fifth intermediate in the aqueous cleavage of the Si-N bond of SiF3-N(SiH3)2 (a cluster model of silicon nitride) by water (helped by F⁻), 3 further explicit waters, etchant at 1 mol/L, associative path; at this point: adduct by ωB97M-V/SMD//B3LYP-D4 -> bond order (Wiberg) of the Si–N linkage to the departing fragment 0.54, IAO net charge q(Si) of the central atom 1.97 e, IAO charge on the leaving N -1.16 e, Wiberg bond index of the newly formed Si–O bond 0.77
am-In2O3, In atom (bonded to 5 O; to 6 O without the defect; 2.52 Å from the defect) at an O vacancy (charge +2; the missing O was bonded to 3 In; nearest metals In at 2.5 Å, In at 2.7 Å, In at 2.8 Å, In at 2.9 Å and In at 3.6 Å) by r2SCAN meta-GGA (remark: not checked against measurements; a learned potential made the glass; without the cell's charged background, about 0.2 eV higher per unit of positive charge; with the core hole its sign may differ) -> initial-state In 1s core-level binding energy shift relative to the In average in the defect-free film 0.49 eV, initial-state In 1s core-level shift (CLS) from the same atom's binding energy in the pristine structure 0.28 eV
Co segregant at the Ti-terminated Ru(0001)/TiN(111) coincidence interface, solute coverage 1 atom per 1.01 nm², 16:13 coincidence cell, 13.9° rotation, TiN strained 0.3% and 0.3% by RPBE (remark: the same calculation in r2SCAN missed its lab check; an idealized interface, with no sites tried inside the TiN; the conductor would break within itself first) -> Rice-Wang strengthening energy per solute atom (positive = strengthening, negative = embrittling), solute remaining on the Ru surface 0.15 eV
wurtzite BeO with Mg on 16.7% of the cation sites, stress-free, one quasi-random Be40Mg8O48 cell, single domain by r2SCAN+rVV10 (remark: not checked against measurements) -> 33 component of the piezoelectric stress tensor e 1.02 C m⁻², 31 component of the piezoelectric stress tensor e -0.42 C m⁻², 15 component of the piezoelectric stress tensor e -0.16 C m⁻², effective thin-film piezoelectric coefficient e31,f -0.74 C m⁻²
bare monoclinic ZrO2(-111), ordered monolayer of the thiol C6H6S (R-SH → RS* + H*, R = phenyl, H* on a surface anion), 2.25 molecules per nm², 1 per cell by rev-vdW-DF2 -> average number of molecule–surface bonds 2 per molecule, bond length ⟨r(S_mol–Zr_surf)⟩ 2.78 Å
otherwise clean Si(001)-2×1 with one C atom at the nearest like top-layer site not bonded to the site, reaction Cl* + H* → HCl(g) (recombinative desorption) at the two atoms of one dimer (Si-Cl and Si-H), 2.36 nm² surface cell by rev-vdW-DF2//r2SCAN+rVV10 (remark: not checked against measurements) -> reaction energy to the separated products 2.68 eV
Gd-doped wurtzite AlN with Gd on 33.3% of cation sites, (0001) film, biaxial strain ε = 0%, one Al32Gd16N48 quasirandom cell, no domain walls by r2SCAN+rVV10 (remark: not checked against measurements) -> second-order elastic constant C11 245 GPa, second-order elastic constant C12 127 GPa, second-order elastic constant C13 119 GPa, second-order elastic constant C33 238 GPa, second-order elastic constant C44 67 GPa
CH3C* → CH2C* + H* on the Si-terminated CoSi2(111) surface by RPBE//rev-vdW-DF2 -> E_TS − E_IS, with the adsorbed reactant as initial state 1.03 eV